Simulation summary

- calcium diffusion in bulk face-centered cubic rhodium: RPBE (remark: the same calculation in r2SCAN missed its lab check) activation energy for diffusion (including any defect formation energy) 2.91 eV
- Cl diffusion along the Σ9 (221)[1-10] symmetric tilt grain boundary in fcc Ir: PBEsol (remark: the same calculation in r2SCAN missed its lab check) sum of migration energy along [1-10] and any defect formation energy 2.15 eV, sum of migration energy along [11-4] and any defect formation energy 3.08 eV, activation energy in the easiest direction minus the bulk value -1.32 eV, lowest grain-boundary diffusion activation energy relative to bulk, including the segregation energy -3.11 eV
- diffusion of F along a Σ9 (114)[1-10] symmetrical tilt grain boundary in body-centred cubic Mo: PBEsol (remark: the same calculation in r2SCAN missed its lab check) sum of migration energy along [1-10] and any defect formation energy 0.77 eV, sum of migration energy along [22-1] and any defect formation energy 3.04 eV, activation energy in the easiest direction minus the bulk value 0.12 eV, lowest grain-boundary diffusion activation energy relative to bulk, including the segregation energy -2.55 eV
- F diffusion along the Σ5 (001) twist grain boundary in bcc W: RPBE (remark: the same calculation in r2SCAN missed its lab check) sum of migration energy along [310] and any defect formation energy 0.78 eV, sum of migration energy along [-130] and any defect formation energy 0.78 eV, activation energy in the easiest direction minus the bulk value -0.36 eV, lowest grain-boundary diffusion activation energy relative to bulk, including the segregation energy -3.13 eV
- Cl diffusion along the coincidence interface of Mo(110) with Ru(0001), matched at 15:16 surface cells, rotated by 24.7°, Ru strained by 3% and 0.9%: r²SCAN (remark: this method missed its lab check; an idealized interface) sum of migration energy along [-111] and any defect formation energy 2.95 eV, sum of migration energy along [1-12] and any defect formation energy 2.95 eV, activation energy in the easiest direction minus the bulk value -0.12 eV, lowest grain-boundary diffusion activation energy relative to bulk, including the segregation energy -1.50 eV
- Mn diffusion in bulk Cu: RPBE+D4 (remark: the same calculation in r2SCAN missed its lab check) activation energy for diffusion (including any defect formation energy) 2.47 eV
- Si diffusion along the (11-24)[1-100] symmetric tilt grain boundary in hcp Ru: PBEsol (remark: the same calculation in r2SCAN missed its lab check) sum of migration energy along [1-100] and any defect formation energy 2.69 eV, sum of migration energy along [22-4-3] and any defect formation energy 2.25 eV, activation energy in the easiest direction minus the bulk value -2.37 eV, lowest grain-boundary diffusion activation energy relative to bulk, including the segregation energy -3.54 eV
- C interface diffusion at the Cu(111) ∥ TaN(0001) CSL interface (WC-type TaN, Ta termination), matched at 4:3 surface cells, rotated by 30°, TaN strained by -0.6% and -0.6%: r²SCAN (remark: this method missed its lab check; an idealized interface; some host atoms leave their sites in the lowest form) sum of migration energy along [-101] and any defect formation energy 0.36 eV, sum of migration energy along [1-21] and any defect formation energy 0.36 eV, activation energy in the easiest direction minus the bulk value -0.79 eV, lowest grain-boundary diffusion activation energy relative to bulk, including the segregation energy -2.82 eV
- F diffusion along the coincidence interface of Rh(111) with bcc Ta(110), matched at 6:5 surface cells, rotated by 19.5°, Ta strained by -0.4% and -2.4%: PBEsol (remark: the same calculation in r2SCAN missed its lab check; an idealized interface; metastable, as the host can rebuild around the defect) sum of migration energy along [1-21] and any defect formation energy 2.24 eV
- Sc diffusion along the coincidence interface between Rh (111) and the Al-terminated (0001) face of α-Al2O3, matched at 3:1 surface cells, rotated by 30°, Al2O3 strained by -2.2% and -2.2%: r²SCAN (remark: this method missed its lab check; an idealized interface; the cell's two interfaces act on each other across the thin layer) sum of migration energy along [-101] and any defect formation energy 2.53 eV, sum of migration energy along [1-21] and any defect formation energy 2.53 eV, activation energy in the easiest direction minus the bulk value -0.98 eV, lowest grain-boundary diffusion activation energy relative to bulk, including the segregation energy -2.34 eV
- H diffusion along the coincidence interface of Ru(0001) with Al-terminated α-Al2O3(0001), matched at 3:1 surface cells, rotated by 30°, Al2O3 strained by -1.6% and -1.6%: PBEsol (remark: the same calculation in r2SCAN missed its lab check; an idealized interface; some host atoms leave their sites in the lowest form; the cell's two interfaces act on each other across the thin layer) sum of migration energy along [2-1-10] and any defect formation energy 0.45 eV, sum of migration energy along [01-10] and any defect formation energy 0.45 eV
- zinc diffusion along the CSL heterointerface of Cu(111) and β-phase Si3N4(0001), matched at 9:1 surface cells, rotated by 0°, Si3N4 strained by -0.3% and -0.3%: r²SCAN (remark: this method missed its lab check; an idealized interface) sum of migration energy along [-101] and any defect formation energy 1.65 eV, sum of migration energy along [1-21] and any defect formation energy 1.65 eV